At the PBEsol level, Al3Pt2Sr2(100) surface (C2/m) (t_film = 4.9 Å) (remark: doubtful) shows a work function of 2.42 eV. At the HSE06 level, the (101) surface of AgCu (P4/nmm) (8.3 Å film) shows a work function of 4.17 eV. At the PBEsol level, the (100) surface of MoRu2Ni (Imm2) (8.1 Å film) shows a work function of 4.49 eV. At the AM05 level, Y2Sb(110) surface (Pnma) (t_film = 7.6 Å) shows a work function of 2.60 eV. At the BEEF-vdW level, NiPt5GeSi2(010) surface (Amm2) (t_film = 11.5 Å) shows a work function of 5.31 eV. According to BEEF-vdW, Ga4Co5Mn(110) surface (P4/mmm) (t_film = 8.0 Å) has a work function of 5.00 eV. According to PBEsol, Al2CuPt2Ti(110) surface (P2/m) (t_film = 3.8 Å) has a work function of 4.35 eV. According to r2SCAN+rVV10, Ir2Fe(001) surface (C2/m) (t_film = 12.1 Å) (remark: not the ground state) has a work function of 5.28 eV. According to r2SCAN, Fe6SiGe2(10-10) surface (P-62m) (t_film = 5.6 Å) has a work function of 4.66 eV. At the vdW-DF-C09 level, a (001) film of Co4SrGe6 (thickness: approx. 8 Å, indexing: ordered cell, substitution: Sn for outermost Ge) shows a work function of 4.46 eV. At the MS0 level, MoSi2-type AlAu2(101) surface (t_film = 12.4 Å) shows a work function of 4.77 eV. At the r2SCAN level, Ag4Ti(100) surface (I4/m) (t_film = 16.1 Å) shows a work function of 4.34 eV. At the r2SCAN+D3(BJ) level, a sheet of AuLaSTe (R-3m) (1L) shows a work function of 4.99 eV. According to r2SCAN+SOC, Fe5As(010) surface (Cmmm) (t_film = 5.9 Å) has a work function of 5.03 eV. According to r2SCAN+rVV10, the (110) surface of Fe4Rh5Zn (P4/mmm) (8.4 Å film) has a work function of 4.87 eV. At the HSE06 level, SnInPt2Ba(010) surface (P2_1/m) (t_film = 4.7 Å) shows a work function of 2.92 eV. At the HSEsol level, Al3V2(001) surface (P4_132) (t_film = 10.0 Å) shows a work function of 4.25 eV. According to HSE06, WTa2ZrC4(11-20) surface (R3m) (t_film = 7.9 Å) (remark: doubtful: the k-mesh, or the interpolation on it, may be too coarse) has a work function of 3.66 eV. At the HSE06 level, the (100) surface of YCo2Si2 (I4/mmm) (7.7 Å film) shows a work function of 4.16 eV. According to HSE06, the (110) surface of SrAg3Ga2 (C2/m) (4.1 Å film) has a work function of 3.59 eV. According to r2SCAN, Al2Pt3Nb(101) surface (P4/mmm) (t_film = 10.9 Å) has a work function of 4.49 eV. According to HSE06, GaTi3(100) surface (Pmmn) (t_film = 6.9 Å) has a work function of 4.44 eV. According to HSE06, SnIn2Ni6Sb(11-20) surface (P-6m2) (t_film = 6.2 Å) has a work function of 4.61 eV. At the HSE06 level, Nb2TaSi2(100) surface (P4/mbm) (t_film = 10.0 Å) shows a work function of 4.29 eV.